DFT results

According to r2SCAN+U shifted to the HSE06 gap, FeAgF₄ (Cmcm) has a n (E ∥ a, λ = 589 nm) of 1.65, a refractive index for 589 nm light polarised parallel to the b-axis of 1.73 and a n (E ∥ c, λ = 589 nm) of 1.65.
At the r2SCAN+rVV10 level, PtTeSe (P3m1) shows a formation energy of -0.42 eV/atom.
At the DFT-r2SCAN level, Y3Zn4Si4 (Immm) shows an Y 4d partial density of states at the Fermi level per eV per Y atom of 0.55, a Zn 3d partial density of states at the Fermi level per eV per Zn atom of 0.013 and a Si 3p partial density of states at the Fermi level per eV per Si atom of 0.17.
According to DFT-r2SCAN, LaMgCu (C2/m) has a C46 of 3.1 GPa.
At the DFT-HSE06 level, PaLi₃S₄ (P2/c) shows a computed energy band gap of 2.77 eV.
At the DFT-r2SCAN level, NbTi₄N₄ (I4/m) shows a mean Ti Bader volume of 8.8 Å^3, a mean Nb Bader volume of 16.3 Å^3 and a mean N Bader volume of 11.1 Å^3.
At the r2SCAN+U level, Fe₄Li₈O₁₁ (P1) shows an electron effective mass m* of 21.00 m_0.
At the DFT-r2SCAN level, HfAsTe (Immm) shows a wavelength of the reflectance dip of 440 nm and a reflectivity at the dip wavelength of 37 %.
According to DFT-r2SCAN, Mn₅B₆ (Cmmm) has a Mn 3d partial density of states at the Fermi level per eV per Mn atom of 0.50 and a B 2p partial density of states at the Fermi level per eV per B atom of 0.097.
At the DFT-r2SCAN level, RhCoCr (Cmcm) shows a Cr 3d partial density of states at the Fermi level per eV per Cr atom of 0.65, a Co 3d partial density of states at the Fermi level per eV per Co atom of 1.04 and a Rh 4d partial density of states at the Fermi level per eV per Rh atom of 0.52.
According to DFT-r2SCAN, BaPtN (P42/mmc) has a formation energy of -0.77 eV/atom.
According to DFT-r2SCAN, Rh₃Ti₂Ca (P4/mmm) has an interband part of Im ε(ω) at a photon energy of 0.5 eV of 51, an interband part of Im ε(ω) at a photon energy of 0.75 eV of 46, an interband part of Im ε(ω) at a photon energy of 1 eV of 37, an interband part of Im ε(ω) at a photon energy of 1.25 eV of 28, an interband part of Im ε(ω) at a photon energy of 1.5 eV of 21 and an interband part of Im ε(ω) at a photon energy of 2 eV of 16.
At the r2SCAN+SOC level, Lu₂SrSe₄ (Pnma) shows an electronic band gap at the r2SCAN+SOC level of 1.67 eV.
According to DFT-HSE06, Mn₃La₄LiO₁₂ (P1̄) has a computed band gap in one spin channel of 4.12 eV.
At the DFT-r2SCAN level, AlGaMgGe (Pm) shows a Ge 4s orbital occupancy per atom of 1.6, a barycentre of the filled part of the Ge 4s band referenced to the Fermi energy of -8.31 eV, a Ge 4p orbital occupancy per atom of 3.2 and a barycentre of the filled part of the Ge 4p band referenced to the Fermi energy of -3.18 eV.
According to DFT-r2SCAN, GaHf₄Sb (P4/mcc) has a formation energy of -0.47 eV/atom.
According to DFT-r2SCAN, In₂Zn₂Ba₃ (C2/m) has an In 5p orbital occupancy per atom of 2.9 and a barycentre of the filled part of the In 5p band referenced to the Fermi energy of -1.15 eV.
According to DFT-r2SCAN, Pt₂O₂F₃ (C2/c) has a mean atomic volume of 11.8 Å³ per atom.
According to DFT-r2SCAN, BaCu2(TeO3)2Cl2 (P21) has a band gap pressure coefficient of -41.3 meV/GPa, a computed bandgap volume deformation potential αV of 1.79 eV, a computed dE_g^dir/d ln V of 1.97 eV, a d ln μ/d ln V of the magnetic moment μ of 0.12 and a bulk modulus of elasticity of 43.3 GPa.
At the DFT-r2SCAN level, Cs₂PF₈ (C2/m) shows a saturation magnetization of 0.050 T.
According to DFT-r2SCAN, CoSc₂Sb (P2₁/m) has a Sb 5p orbital occupancy per atom of 4.0 and a barycentre of the filled part of the Sb 5p band referenced to the Fermi energy of -3.43 eV.
At the r2SCAN+rVV10 level, ZnNi₂Sr₂ (R3̄m) shows a Sr 4d partial density of states at the Fermi level per eV per Sr atom of 0.69, a Ni 3d partial density of states at the Fermi level per eV per Ni atom of 0.61 and a Zn 3d partial density of states at the Fermi level per eV per Zn atom of 0.023.
At the r2SCAN+rVV10 level, Cs2Zn3GeAs4 (C222) shows a mean Bader charge on cesium atoms of 0.75 e, a mean Bader charge on zinc atoms of 0.55 e, a mean Bader charge on germanium atoms of 0.46 e and a mean Bader charge on arsenic atoms of -0.90 e.
According to DFT-r2SCAN, Pt₂MnZr (I4̄m2) has a saturation magnetization of 0.68 T and an electron spin polarisation at εF of -34 %.